First-principles data

r2SCAN predicts that Mg<sub>2</sub>YLa [P4/mmm] has a colour CIELAB (L*) of 81, a colour CIELAB (a*) of 3, a colour CIELAB (b*) of 3 and a colour CIELAB (C*) of 4.